Relaxed structures from a DFT study of these cases:
- C on O's site with added H near the interface of amorphous SiO2 on amorphous InGaZnO4
- C on O's site near the interface of amorphous SiO2 on amorphous InGaZnO4

They can include metastable forms and reference structures, such as a clean host or a free molecule. Learned potentials proposed many of the starting structures, and made any amorphous part.

A periodic cell (CGa20HIn20O149Si35Zn20, charge +2, net moment 1 μB), relaxed in r2SCAN:
246
Lattice="11 0 0 0 11 0 0 0 26.3236" pbc="T T T"
O 6.843 4.534 0.059
Si 9.276 10.117 0.111
O 7.578 9.984 0.182
O 6.648 1.898 0.428
O 4.575 10.3 0.376
O 9.705 0.572 0.537
O 4.574 3.782 0.585
Zn 0.434 5.796 0.593
O 1.514 7.48 0.557
Zn 8.77 2.174 0.675
O 2.011 2.57 0.725
Ga 6.246 0.16 0.765
O 1.862 10.427 0.802
In 5.401 5.813 0.95
O 9.546 6.001 1.104
O 6.723 7.432 1.19
O 9.957 9.043 1.157
Zn 2.944 3.958 1.912
Ga 0.814 8.838 1.865
In 8.688 7.578 2.052
In 1.712 1.082 2.157
O 9.058 3.182 2.288
O 1.028 4.826 2.277
Zn 4.457 9.521 2.455
O 6.073 10.918 2.562
O 4.288 5.482 2.691
O 2.466 8.552 2.85
Ga 10.637 3.742 2.971
O 3.384 0.023 3.17
O 6.036 3.012 3.171
O 10.761 7.6 3.177
O 0.601 10.414 3.16
O 3.136 2.623 3.325
O 0.523 2.212 3.565
Zn 7.852 2.592 3.638
Zn 3.504 7.076 3.587
In 4.916 1.359 3.764
Ga 5.554 4.646 3.814
O 8.086 8.63 3.832
Zn 0.697 6.053 3.936
O 7.064 5.741 4.008
O 4.982 8.327 3.957
Ga 2.162 9.977 4.143
Zn 7.237 10.38 4.064
O 8.484 0.857 4.39
O 10.221 4.707 4.576
Zn 6.606 7.514 4.648
In 10.622 0.669 4.707
O 2.363 6.262 4.928
Ga 2.449 2.341 5.016
In 9.895 8.317 4.953
O 5.699 10.978 5.315
O 1.852 0.626 5.381
O 4.823 4.824 5.493
O 7.316 3.221 5.634
In 8.261 5.153 5.648
O 4.3 2.199 5.71
O 2.687 9.091 5.673
Zn 4.781 9.199 5.799
O 10.819 9.899 5.839
O 1.857 3.673 6.167
Ga 3.13 5.053 6.209
O 0.205 7.084 6.185
Zn 10.869 3.775 6.268
O 8.602 7.206 6.289
O 10.19 1.944 6.365
In 8.05 1.353 6.474
Ga 1.935 7.607 6.494
O 6.08 7.889 6.627
Ga 5.592 3.54 6.694
Ga 4.682 0.791 6.918
O 8.23 10.302 6.983
In 2.037 10.556 7.276
O 9.504 4.841 7.397
O 3.161 6.482 7.394
Ga 7.594 8.623 7.521
O 6.112 1.756 7.596
O 6.66 4.936 7.603
O 4.31 10.09 7.552
Ga 10.101 6.735 7.653
Zn 10.065 9.957 7.659
O 4.061 4.007 7.905
Zn 5.303 6.609 7.93
O 3.065 1.262 7.984
O 1.661 8.643 8.195
Zn 10.478 1.752 8.389
O 0.393 0.066 8.503
O 8.52 2.181 8.466
Ga 2.597 2.937 8.471
O 9.343 8.264 8.517
Ga 8.002 4.026 8.6
O 0.747 3.237 8.767
O 0.448 6.158 8.854
O 6.901 9.038 9.229
Ga 6.691 1.481 9.377
In 2.363 6.977 9.417
O 4.452 7.562 9.469
In 4.852 9.574 9.584
Ga 10.88 4.623 9.65
Zn 4.927 4.202 9.843
O 6.667 3.283 9.9
O 9.029 4.723 10.006
Zn 1.025 9.614 9.986
O 5.268 0.538 10.141
O 3.295 2.94 10.264
O 6.318 5.934 10.544
In 8.562 9.129 10.485
O 3.51 5.55 10.624
O 7.77 0.663 10.736
O 2.912 10.051 10.707
O 10.343 10.192 10.795
In 3.341 1.033 11.066
O 1.427 7.927 11.13
Ga 7.986 5.73 11.225
O 9.848 2.288 11.344
O 0.602 4.832 11.349
Ga 4.853 6.702 11.301
Zn 2.457 4.169 11.506
O 9.069 7.18 11.526
Ga 10.715 0.7 11.828
In 7.835 2.677 11.752
O 1.41 1.411 11.987
O 4.763 8.413 12.058
O 7.506 9.388 12.346
O 5.843 2.491 12.369
In 0.269 6.739 12.415
Zn 10.623 3.67 12.563
O 7.763 4.585 12.654
In 2.735 8.837 12.716
Zn 8.027 0.063 13.222
O 3.762 1.107 13.167
O 4.715 5.67 13.172
Zn 8.52 7.99 13.267
O 2.576 4.092 13.436
O 2.277 6.758 13.405
Ga 5.766 9.263 13.41
O 9.997 10.84 13.376
Si 5.29 1.535 13.584
O 10.247 5.338 13.648
O 6.095 0.105 13.655
O 10.366 8.176 13.698
O 8.318 1.903 13.814
O 1.372 9.9 13.844
In 6.125 4.231 13.939
Si 3.223 5.533 13.914
In 2.019 2.005 14.002
O 10.932 2.451 14.018
Si 10.828 9.664 14.186
O 6.878 8.007 14.37
O 4.158 9.233 14.505
Si 9.539 2.254 14.84
O 5.355 2.546 14.835
Si 9.809 5.17 15.199
O 9.186 3.704 15.457
O 6.901 5.507 15.493
O 3.518 5.576 15.504
Si 6.978 7.147 15.716
O 10.226 9.731 15.703
O 2.207 2.336 15.961
C 8.383 6.084 15.965
Si 4.012 9.822 16.038
O 9.764 1.259 16.073
O 0.084 5.498 16.123
O 2.77 10.826 16.238
O 5.398 10.59 16.352
Si 9.499 10.793 16.692
O 7.892 10.608 16.769
H 8.431 5.785 17.018
O 6.214 7.719 16.956
Si 2.517 1.223 17.064
O 4.623 3.861 17.118
Si 3.592 5.087 17.053
O 3.845 8.663 17.164
Si 6.493 0.166 17.384
O 6.382 1.785 17.468
O 2.11 4.798 17.636
Si 0.601 5.382 17.649
Si 4.892 7.697 17.923
O 3.822 1.539 17.981
Si 5.059 2.579 17.995
O 4.266 6.231 17.984
O 1.298 1.074 18.101
O 10.114 10.636 18.163
O 0.583 6.893 18.25
O 10.592 4.446 18.505
O 6.263 10.625 18.895
Si 0.034 0.679 18.995
O 10.098 1.967 19.296
O 5.493 8.175 19.349
O 5.375 3.113 19.493
Si 1.061 7.337 19.725
O 2.523 8.048 19.686
Si 10.346 3.478 19.788
Si 5.656 9.663 20.029
O 3.11 4.112 20.426
O 0.045 8.386 20.429
O 0.518 10.993 20.362
O 4.134 9.982 20.501
O 1.183 5.993 20.606
O 0.661 3.451 20.723
Si 4.678 3.883 20.716
O 9.088 4.002 20.683
O 5.297 5.369 20.945
Si 3.201 8.754 20.993
Si 1.734 4.572 21.119
Si 0.52 9.688 21.298
O 6.529 9.735 21.38
O 3.983 7.605 21.831
O 2.005 9.378 21.876
O 4.856 3.023 22.071
Si 4.995 6.394 22.159
Si 8.754 3.925 22.265
O 7.453 3.014 22.537
O 6.421 7.022 22.542
O 10.601 9.961 22.571
O 1.912 4.73 22.711
O 5.918 0.842 22.933
O 8.491 5.405 22.923
O 8.856 8.054 22.893
Si 6.566 10.362 22.893
Si 6.015 2.44 23.027
O 10.072 3.396 23.037
Si 7.847 6.856 23.237
O 8.14 10.591 23.214
O 4.373 5.529 23.41
Si 9.325 9.527 23.414
Si 2.905 5.035 23.932
O 5.875 9.429 24.007
O 5.718 2.923 24.549
Si 10.499 3.415 24.6
O 0.67 2.318 24.804
O 2.921 3.655 24.798
O 2.365 6.308 24.799
O 7.614 6.871 24.861
O 9.697 9.521 24.986
O 2.809 9.074 25.145
O 2.94 0.908 25.224
O 10.853 4.906 25.205
Si 2.165 2.357 25.436
O 9.079 3.158 25.388
In 8.688 5.252 25.747
In 6.25 8.379 25.68
Si 2.733 7.558 25.766
Si 3.034 10.457 25.989
Si 5.883 3.222 26.121
O 4.295 7.306 26.273

A periodic cell (CGa20HIn20O149Si35Zn20, charge +1), relaxed in r2SCAN:
246
Lattice="11 0 0 0 11 0 0 0 26.3236" pbc="T T T"
O 6.882 4.538 0.014
O 7.636 9.964 0.144
Si 9.333 10.085 0.094
O 4.714 10.268 0.156
O 6.719 1.886 0.403
O 9.765 0.549 0.48
O 1.555 7.458 0.518
Zn 8.834 2.144 0.623
O 4.639 3.753 0.585
Zn 0.468 5.772 0.578
Ga 6.291 0.147 0.715
O 2.143 2.496 0.726
O 2.041 10.402 0.802
In 5.423 5.797 0.947
O 9.568 6.003 1.019
O 10.014 9.025 1.148
O 6.676 7.461 1.165
In 8.672 7.566 1.922
Ga 0.922 8.742 1.872
Zn 3.01 3.878 1.957
In 1.871 1.004 2.183
O 9.06 3.23 2.196
O 1.084 4.741 2.202
O 6.083 10.811 2.484
Zn 4.609 9.407 2.606
O 4.309 5.42 2.685
O 2.689 8.468 2.812
Ga 10.7 3.633 2.869
O 10.954 7.494 3.084
O 0.722 10.266 3.139
O 6.028 2.874 3.163
O 3.507 10.941 3.275
O 0.484 2.053 3.366
O 3.17 2.546 3.417
Zn 7.876 2.495 3.494
Zn 3.669 7.019 3.715
O 8.19 8.566 3.688
Ga 5.568 4.534 3.783
O 7.031 5.658 3.909
Zn 0.823 5.932 3.884
Zn 7.405 10.302 3.86
In 5.027 1.23 3.956
Ga 2.255 9.854 4.126
O 8.574 0.829 4.246
O 5.138 8.26 4.167
O 10.362 4.566 4.498
In 10.659 0.612 4.654
Zn 6.83 7.44 4.813
In 9.993 8.194 4.806
O 2.432 6.176 4.944
Ga 2.55 2.236 5.133
O 6.145 10.926 5.253
O 1.784 0.571 5.373
O 4.782 4.618 5.447
In 8.406 4.978 5.377
O 7.313 3.171 5.581
O 2.689 9.03 5.684
O 10.659 9.842 5.785
O 4.266 1.937 5.887
O 8.621 6.994 5.887
Zn 5.008 9.357 5.877
O 0.24 7.018 6.13
O 1.86 3.59 6.221
In 7.939 1.239 6.35
O 10.142 1.861 6.309
Zn 10.873 3.662 6.292
Ga 3.156 4.973 6.262
Ga 1.962 7.535 6.493
Ga 5.639 3.501 6.702
O 6.174 7.937 6.81
In 1.974 10.495 7.221
O 9.457 4.782 7.288
O 3.189 6.431 7.415
O 8.165 10.439 7.384
Ga 10.035 6.631 7.508
O 4.255 10.151 7.531
Ga 4.495 0.972 7.586
O 6.128 1.822 7.589
O 6.554 4.919 7.646
Zn 10.029 9.827 7.627
Ga 7.509 8.747 7.786
O 3.993 3.925 7.902
Zn 5.345 6.587 8.025
O 2.755 1.262 8.181
O 1.64 8.607 8.173
Zn 10.386 1.666 8.333
O 9.219 8.115 8.308
O 8.494 2.211 8.402
Ga 2.437 3.023 8.502
Ga 7.969 4.032 8.543
O 0.318 10.975 8.467
O 0.6 3.231 8.764
O 0.411 6.127 8.771
Ga 6.802 1.474 9.363
In 2.302 6.964 9.406
O 4.395 7.604 9.476
O 6.827 9.064 9.487
In 4.757 9.606 9.641
O 5.041 0.701 9.685
Ga 10.804 4.651 9.655
Zn 4.91 4.184 9.842
O 6.66 3.288 9.898
O 8.966 4.821 9.919
Zn 0.97 9.647 9.974
O 3.203 3.038 10.276
O 6.257 5.954 10.527
O 3.471 5.597 10.63
In 8.393 9.669 10.667
O 2.876 10.1 10.737
O 7.698 0.698 10.773
O 10.35 10.288 10.868
In 3.25 1.109 10.997
O 1.382 7.977 11.1
Ga 7.95 5.787 11.18
O 0.538 4.929 11.343
Ga 4.813 6.755 11.289
O 9.849 2.436 11.395
Zn 2.385 4.262 11.527
O 9.025 7.215 11.57
In 7.812 2.649 11.719
Ga 10.667 0.832 11.867
O 1.376 1.491 11.988
O 4.745 8.486 12.05
O 5.808 2.515 12.351
In 0.156 6.837 12.362
Zn 10.545 3.793 12.608
O 7.75 4.6 12.598
O 7.492 9.501 12.558
In 2.69 8.878 12.701
O 3.708 1.155 13.109
O 4.682 5.732 13.173
Zn 8.465 7.98 13.276
O 2.237 6.821 13.392
Ga 5.726 9.307 13.45
O 9.956 10.943 13.423
Zn 7.964 0.171 13.466
O 2.534 4.164 13.452
Si 5.215 1.598 13.569
O 6.006 0.173 13.738
O 10.216 5.431 13.69
O 10.318 8.258 13.707
O 1.341 9.966 13.819
O 8.283 2.02 13.911
In 6.114 4.27 13.87
Si 3.188 5.606 13.914
In 1.995 2.078 13.983
O 10.918 2.528 14.042
Si 10.799 9.739 14.179
O 6.775 7.941 14.342
O 4.113 9.248 14.521
O 5.246 2.639 14.796
Si 9.548 2.34 14.895
Si 9.806 5.255 15.24
O 6.889 5.475 15.508
O 3.484 5.644 15.512
O 9.245 3.779 15.555
Si 6.907 7.118 15.7
O 10.256 9.799 15.723
O 2.182 2.359 15.955
C 8.352 6.128 15.991
Si 3.974 9.833 16.049
O 9.777 1.326 16.117
O 0.079 5.627 16.15
O 2.746 10.85 16.251
O 5.374 10.573 16.372
O 7.887 10.655 16.699
Si 9.501 10.848 16.695
O 6.144 7.709 16.931
Si 3.566 5.118 17.047
H 8.397 5.843 17.048
Si 2.492 1.254 17.06
O 4.605 3.9 17.114
O 3.793 8.683 17.182
Si 6.49 0.188 17.348
O 6.357 1.805 17.407
O 2.088 4.8 17.63
Si 0.604 5.441 17.66
Si 4.849 7.716 17.925
O 3.803 1.575 17.973
Si 5.048 2.606 17.962
O 4.214 6.254 18.011
O 1.277 1.096 18.105
O 10.063 10.684 18.189
O 0.649 6.941 18.282
O 10.575 4.521 18.512
O 6.316 10.657 18.87
Si 0.01 0.719 19.004
O 10.087 2.021 19.298
O 5.505 8.207 19.325
O 5.414 3.118 19.459
O 2.597 8.1 19.707
Si 10.345 3.533 19.782
Si 1.148 7.366 19.751
Si 5.72 9.687 20.003
O 0.499 0.029 20.369
O 3.134 4.037 20.4
O 0.124 8.4 20.459
O 4.219 10.028 20.526
O 1.299 6.014 20.613
O 0.672 3.487 20.692
Si 4.709 3.872 20.689
O 9.108 4.065 20.703
O 5.265 5.384 20.9
Si 3.273 8.809 21.014
Si 1.784 4.559 21.1
Si 0.573 9.725 21.306
O 6.638 9.743 21.322
O 4.04 7.646 21.85
O 2.074 9.462 21.868
O 4.928 3.025 22.045
Si 5.024 6.398 22.138
Si 8.808 3.933 22.29
O 7.513 3.01 22.542
O 6.486 6.969 22.472
O 10.661 9.955 22.588
O 1.967 4.678 22.692
Si 6.639 10.35 22.847
O 5.985 0.83 22.894
O 8.9 8.041 22.868
Si 6.072 2.427 23.013
O 10.144 3.386 23.014
O 8.543 5.39 23.013
Si 7.875 6.863 23.246
O 8.205 10.583 23.206
O 4.41 5.528 23.387
Si 9.378 9.505 23.412
Si 2.946 5.02 23.917
O 5.938 9.369 23.901
O 5.758 2.895 24.533
Si 10.564 3.403 24.585
O 2.375 6.305 24.739
O 0.735 2.314 24.817
O 2.976 3.653 24.798
O 7.612 6.907 24.857
O 9.756 9.47 24.975
O 2.992 0.886 25.149
O 2.841 9.052 25.088
O 10.906 4.895 25.178
O 9.13 3.142 25.34
Si 2.24 2.333 25.433
In 8.717 5.239 25.666
Si 2.761 7.541 25.717
In 6.196 8.419 25.66
Si 3.133 10.438 25.919
Si 5.941 3.208 26.106
O 4.315 7.258 26.208

A periodic cell (CGa20HIn20O149Si35Zn20, charge +2, net moment 1 μB), relaxed in r2SCAN:
246
Lattice="11 0 0 0 11 0 0 0 26.3236" pbc="T T T"
O 6.816 4.564 0.012
Si 9.257 10.136 0.12
O 7.56 10.017 0.185
O 6.644 1.926 0.417
O 4.559 10.336 0.369
O 9.7 0.592 0.524
O 1.506 7.508 0.544
O 4.563 3.8 0.583
Zn 0.439 5.822 0.594
Zn 8.753 2.185 0.689
O 2 2.596 0.726
Ga 6.23 0.195 0.774
O 1.838 10.46 0.789
In 5.394 5.834 0.955
O 9.557 6.021 1.129
O 6.744 7.431 1.184
O 9.938 9.061 1.16
Zn 2.924 3.992 1.917
Ga 0.783 8.872 1.862
In 8.691 7.591 2.093
In 1.681 1.115 2.154
O 9.031 3.22 2.279
O 1.013 4.853 2.272
Zn 4.423 9.566 2.422
O 6.053 10.956 2.564
O 4.252 5.508 2.676
O 2.417 8.588 2.837
Ga 10.61 3.778 2.964
O 3.35 0.059 3.152
O 6.007 3.045 3.156
O 10.729 7.646 3.203
O 0.564 10.453 3.155
O 3.111 2.66 3.329
O 0.498 2.25 3.562
Zn 7.823 2.639 3.637
Zn 3.454 7.105 3.553
In 4.886 1.393 3.762
Ga 5.528 4.679 3.8
Zn 0.656 6.084 3.924
O 4.928 8.361 3.891
O 8.074 8.673 3.852
O 7.039 5.785 3.975
Ga 2.132 10.014 4.131
Zn 7.213 10.424 4.082
O 8.458 0.908 4.389
O 10.187 4.751 4.561
Zn 6.548 7.564 4.567
In 10.589 0.698 4.694
O 2.324 6.289 4.909
Ga 2.408 2.371 5.011
In 9.88 8.366 4.998
O 5.651 0.004 5.301
O 1.827 0.654 5.376
O 4.792 4.856 5.473
O 7.278 3.278 5.627
In 8.222 5.231 5.637
O 2.654 9.117 5.65
O 4.264 2.228 5.713
Zn 4.726 9.238 5.751
O 10.846 9.947 5.88
O 1.818 3.693 6.186
Ga 3.095 5.074 6.175
O 0.179 7.103 6.218
O 10.188 1.977 6.348
Zn 10.82 3.834 6.258
O 8.581 7.288 6.362
In 8.025 1.416 6.475
Ga 1.912 7.637 6.469
O 6.03 7.934 6.531
Ga 5.561 3.56 6.67
Ga 4.637 0.81 6.915
O 8.228 10.335 6.924
In 1.958 10.579 7.273
O 9.459 4.908 7.37
O 3.157 6.512 7.354
Ga 7.559 8.653 7.421
O 4.251 10.107 7.527
O 6.087 1.757 7.589
O 6.6 5.003 7.58
Ga 10.122 6.745 7.721
Zn 10.03 10.011 7.661
Zn 5.291 6.627 7.818
O 4.018 4.016 7.871
O 2.996 1.273 7.985
O 1.651 8.665 8.193
Zn 10.429 1.818 8.337
O 8.508 2.321 8.419
Ga 2.528 2.968 8.413
O 0.318 0.097 8.648
Ga 7.966 4.137 8.569
O 9.426 8.32 8.572
O 0.707 3.255 8.792
O 0.459 6.095 8.907
O 6.9 9.071 9.125
Ga 6.638 1.446 9.379
In 2.39 6.946 9.357
O 4.499 7.552 9.424
In 4.849 9.583 9.518
O 6.596 3.315 9.845
Zn 4.834 4.144 9.774
Ga 10.861 4.581 9.784
O 9.001 4.849 9.989
Zn 1.001 9.599 10.006
O 5.168 0.548 10.079
O 3.205 2.986 10.234
In 8.576 9.181 10.371
O 7.889 0.741 10.592
O 3.588 5.54 10.621
O 6.508 6.042 10.697
O 2.878 10.05 10.78
In 3.319 1.056 10.975
O 1.48 7.917 11.028
O 10.362 10.222 11.104
O 10.03 2.625 11.194
Ga 4.937 6.721 11.2
Ga 8.158 5.869 11.344
Ga 10.778 0.972 11.38
In 7.965 2.738 11.448
Zn 2.392 4.238 11.489
O 0.53 4.916 11.51
O 9.257 7.323 11.673
O 1.427 1.478 11.941
O 4.758 8.348 12.059
O 7.337 9.277 12.139
Zn 7.606 0.159 12.444
O 6.036 2.39 12.378
In 0.363 6.889 12.406
O 8.069 4.492 12.649
In 2.765 8.788 12.631
Zn 10.3 3.985 12.774
O 3.739 1.159 13.085
O 4.862 5.6 13.234
O 2.438 6.693 13.28
Zn 8.698 8.502 13.255
O 8.646 1.481 13.415
O 2.68 4.088 13.417
Ga 5.767 9.147 13.406
Si 5.274 1.47 13.542
O 6.025 0.015 13.59
O 0.862 8.771 13.672
In 6.189 4.084 13.781
O 10.247 5.817 13.839
O 10.848 0.197 13.919
In 1.996 2.143 13.904
Si 3.348 5.511 13.902
Si 10.542 9.598 14.056
O 10.87 2.774 14.153
Si 9.912 1.5 14.404
O 6.986 8.02 14.403
O 4.099 9.208 14.459
O 5.334 2.484 14.782
O 8.151 3.489 15.332
O 7.186 5.482 15.336
Si 9.851 5.8 15.38
C 8.327 4.667 15.463
O 3.493 5.603 15.518
Si 7.361 7.143 15.686
O 2.169 2.119 15.886
O 9.016 7.16 15.882
O 10.186 9.594 15.864
O 9.711 1.178 15.987
Si 4.051 9.718 16.019
H 9.892 8.683 16.119
O 0.104 5.418 16.247
O 2.733 10.592 16.342
O 5.381 10.6 16.282
O 7.847 10.561 16.83
Si 9.414 10.834 16.803
Si 2.498 1.071 17.032
O 4.578 3.782 17.038
Si 3.643 5.082 17.045
O 6.562 7.444 17.008
O 4.142 8.495 17.071
Si 6.424 0.157 17.372
O 6.356 1.77 17.455
O 2.178 4.841 17.703
Si 0.651 5.346 17.765
O 3.802 1.453 17.926
Si 5.171 7.557 17.883
Si 5.004 2.535 17.959
O 4.454 6.132 17.979
O 1.278 0.997 18.084
O 10.067 10.647 18.235
O 0.531 6.878 18.297
O 10.659 4.379 18.581
O 6.194 10.612 18.87
Si 0.061 0.655 19.053
O 5.662 8.111 19.32
O 10.126 1.934 19.36
O 5.295 3.086 19.452
O 2.501 7.977 19.688
Si 1.026 7.311 19.775
Si 10.374 3.438 19.874
Si 5.686 9.602 20.012
O 4.149 9.871 20.444
O 0.573 10.957 20.394
O 3.103 4.153 20.454
O 0.034 8.38 20.474
O 1.111 5.949 20.626
Si 4.666 3.857 20.713
O 9.093 3.974 20.709
O 0.685 3.4 20.809
O 5.353 5.31 20.954
Si 3.213 8.673 20.98
Si 1.727 4.564 21.172
Si 0.556 9.662 21.35
O 6.549 9.737 21.357
O 4 7.525 21.796
O 2.046 9.319 21.886
O 4.836 2.972 22.047
Si 5.034 6.343 22.161
Si 8.74 3.928 22.293
O 7.426 3.034 22.548
O 6.441 7.014 22.529
O 10.654 9.955 22.624
O 1.913 4.766 22.748
O 5.931 0.83 22.927
O 8.506 5.422 22.908
O 8.87 8.07 22.875
Si 6.596 10.36 22.877
Si 5.997 2.428 23.031
O 10.054 3.392 23.058
Si 7.866 6.869 23.239
O 8.176 10.611 23.161
O 4.403 5.496 23.414
Si 9.338 9.534 23.421
Si 2.926 5.05 23.959
O 5.93 9.408 23.985
O 5.679 2.91 24.543
Si 10.492 3.438 24.621
O 0.665 2.341 24.806
O 2.923 3.668 24.807
O 2.4 6.337 24.8
O 7.638 6.892 24.857
O 9.665 9.526 24.996
O 2.806 9.102 25.139
O 2.93 0.931 25.213
O 10.851 4.933 25.204
Si 2.157 2.377 25.443
O 9.076 3.186 25.41
In 6.268 8.395 25.693
In 8.684 5.275 25.788
Si 2.739 7.591 25.774
Si 3.017 10.486 25.988
Si 5.864 3.24 26.111
O 4.3 7.348 26.285

A periodic cell (CGa20HIn20O149Si35Zn20, charge +3), relaxed in r2SCAN:
246
Lattice="11 0 0 0 11 0 0 0 26.3236" pbc="T T T"
O 7.536 10.012 0.227
Si 9.23 10.141 0.152
O 6.632 1.935 0.42
O 4.563 10.327 0.358
O 1.494 7.504 0.546
O 9.672 0.598 0.554
O 4.556 3.796 0.576
Zn 0.416 5.815 0.589
Zn 8.747 2.208 0.681
O 2.001 2.591 0.727
Ga 6.216 0.207 0.779
O 1.849 10.452 0.798
In 5.38 5.828 0.922
O 9.527 6.017 1.097
O 6.709 7.437 1.174
O 9.931 9.069 1.185
Zn 2.941 3.969 1.919
Ga 0.797 8.853 1.867
In 8.667 7.587 2.056
In 1.703 1.098 2.157
O 9.04 3.214 2.296
O 1.019 4.84 2.269
Zn 4.445 9.545 2.444
O 6.055 10.947 2.572
O 4.295 5.495 2.688
O 2.461 8.567 2.837
Ga 10.632 3.751 2.968
O 3.374 0.045 3.17
O 6.038 3.024 3.195
O 10.759 7.606 3.179
O 0.594 10.422 3.161
O 3.141 2.651 3.35
O 0.511 2.219 3.551
Zn 7.851 2.595 3.65
Zn 3.503 7.093 3.567
In 4.913 1.373 3.787
Ga 5.561 4.666 3.815
O 8.087 8.646 3.837
Zn 0.704 6.062 3.916
O 4.977 8.348 3.94
O 7.075 5.756 4.004
Ga 2.157 9.987 4.135
Zn 7.235 10.397 4.064
O 8.478 0.874 4.408
O 10.233 4.718 4.583
Zn 6.598 7.529 4.623
In 10.618 0.677 4.703
O 2.365 6.276 4.92
Ga 2.463 2.346 5.036
In 9.901 8.32 4.957
O 5.709 10.996 5.327
O 1.852 0.638 5.381
O 4.845 4.846 5.508
In 8.291 5.167 5.63
O 4.316 2.211 5.744
O 7.322 3.249 5.675
O 2.68 9.096 5.662
Zn 4.783 9.227 5.774
O 10.828 9.904 5.84
O 1.869 3.683 6.182
Ga 3.137 5.059 6.18
O 0.209 7.088 6.212
Zn 10.876 3.788 6.276
O 8.608 7.211 6.293
O 10.204 1.957 6.353
In 8.053 1.361 6.5
Ga 1.942 7.611 6.485
O 6.079 7.903 6.595
Ga 5.61 3.544 6.711
Ga 4.705 0.809 6.965
O 8.24 10.305 6.996
In 2.041 10.563 7.259
O 9.494 4.854 7.416
O 3.176 6.478 7.384
Ga 7.603 8.613 7.494
O 4.29 10.093 7.529
O 6.152 1.738 7.653
O 6.637 4.938 7.684
Ga 10.108 6.738 7.681
Zn 10.072 9.953 7.655
Zn 5.286 6.597 7.84
O 4.081 4.008 7.917
O 3.058 1.267 8.004
O 1.705 8.631 8.205
Zn 10.509 1.753 8.36
O 0.404 0.057 8.506
O 8.575 2.188 8.472
Ga 2.609 2.955 8.463
O 9.334 8.267 8.529
Ga 8.027 4.003 8.596
O 0.765 3.242 8.761
O 0.445 6.152 8.898
O 6.878 9.039 9.193
In 2.394 6.94 9.405
O 4.519 7.555 9.449
Ga 6.735 1.375 9.47
In 4.836 9.588 9.547
Ga 10.922 4.593 9.698
Zn 4.98 4.165 9.801
O 6.727 3.236 9.93
Zn 1.055 9.567 9.946
O 5.192 0.545 10.074
O 9.053 4.697 10.051
O 3.303 2.966 10.268
In 8.499 9.326 10.428
O 3.606 5.565 10.611
O 2.912 10.035 10.733
O 7.88 0.607 10.793
O 6.375 5.822 10.783
O 10.389 10.111 10.786
In 3.345 1.04 10.999
O 1.491 7.914 11.129
Ga 8.104 5.797 11.203
Ga 4.908 6.785 11.237
O 10.034 2.398 11.324
O 0.72 4.863 11.357
In 7.993 2.617 11.633
Zn 2.605 4.206 11.561
O 9.159 7.201 11.6
Ga 10.684 0.693 11.679
O 1.408 1.313 11.967
O 4.815 8.437 12.087
O 5.916 2.496 12.336
O 7.461 9.265 12.339
In 0.282 6.763 12.372
Zn 0.08 3.548 12.594
In 2.773 8.892 12.681
O 7.891 4.548 12.8
Zn 7.992 0.078 12.912
O 3.807 1.093 13.108
O 4.715 5.847 13.199
Zn 8.631 8.123 13.3
O 10.007 10.846 13.298
O 2.627 4.225 13.462
O 2.244 6.903 13.484
Ga 5.84 9.241 13.482
O 6.142 0.102 13.628
Si 5.327 1.508 13.551
O 10.23 5.368 13.599
O 8.396 1.84 13.666
In 5.833 4.203 13.657
O 10.497 8.227 13.75
Si 3.201 5.668 13.933
O 1.415 10.094 13.924
In 1.897 1.328 14.036
O 0.018 2.431 14.111
Si 8.828 4.899 14.172
Si 10.84 9.754 14.184
O 4.174 9.256 14.476
Si 9.537 2.238 14.756
O 5.398 2.565 14.785
O 7.169 8.341 14.755
O 7.689 5.855 14.864
O 8.995 3.71 15.222
O 3.577 5.696 15.51
O 10.21 9.831 15.7
Si 7.499 7.171 15.813
O 2.255 1.878 15.91
O 9.727 1.365 16.085
Si 4.11 9.691 16.061
O 5.345 10.694 16.292
O 10.021 6.155 16.539
O 2.756 10.41 16.561
C 9.258 7.142 16.714
O 7.838 10.719 16.684
Si 9.437 10.896 16.673
Si 3.398 5.143 17.016
O 6.502 6.929 17.028
O 4.336 8.4 16.983
O 4.164 3.741 17.131
Si 2.502 0.923 17.164
Si 6.442 0.247 17.332
O 1.747 5.12 17.252
O 6.245 1.856 17.448
H 9.545 7.848 17.503
Si 0.319 5.647 17.75
Si 5.163 7.388 17.899
Si 4.87 2.558 17.996
O 3.769 1.378 18.078
O 4.171 6.12 18.069
O 1.25 0.93 18.171
O 9.984 10.671 18.168
O 0.431 7.112 18.382
O 10.452 4.565 18.525
O 6.323 10.589 18.805
Si 10.925 0.685 19.026
O 10.052 2.041 19.202
O 5.729 8.065 19.26
O 5.275 3.186 19.43
O 2.495 8.078 19.711
Si 10.26 3.519 19.788
Si 1.033 7.425 19.859
Si 5.769 9.583 19.929
O 4.233 9.912 20.322
O 3.037 4.13 20.394
O 0.293 0.067 20.458
O 1.124 5.998 20.577
O 0.058 8.449 20.62
O 0.595 3.486 20.685
Si 4.613 3.923 20.692
O 9.017 4.018 20.695
O 5.22 5.412 20.918
Si 3.241 8.822 20.959
Si 1.678 4.583 21.121
O 6.586 9.707 21.31
Si 0.543 9.798 21.412
O 3.982 7.669 21.827
O 2.105 9.595 21.805
O 4.82 3.043 22.028
Si 4.971 6.429 22.154
Si 8.716 3.96 22.292
O 6.416 7.02 22.517
O 7.402 3.078 22.565
O 1.871 4.754 22.702
O 5.936 0.846 22.812
O 10.725 9.966 22.765
Si 6.622 10.379 22.814
O 8.502 5.453 22.925
O 8.853 8.102 22.87
Si 5.971 2.442 22.993
O 10.042 3.413 23.035
O 8.202 10.647 23.106
Si 7.843 6.904 23.229
O 4.334 5.557 23.388
Si 9.335 9.557 23.44
Si 2.869 5.067 23.928
O 5.968 9.453 23.956
O 5.633 2.857 24.526
Si 10.477 3.439 24.603
O 0.65 2.343 24.803
O 2.887 3.692 24.794
O 2.335 6.352 24.774
O 7.608 6.923 24.849
O 9.59 9.519 25.026
O 2.792 9.106 25.133
O 2.921 0.937 25.215
O 10.837 4.933 25.193
Si 2.144 2.385 25.438
O 9.06 3.187 25.391
In 8.665 5.287 25.735
In 6.243 8.424 25.674
Si 2.713 7.59 25.755
Si 3.016 10.487 25.982
Si 5.845 3.231 26.081
O 6.79 4.566 26.273
O 4.278 7.331 26.25
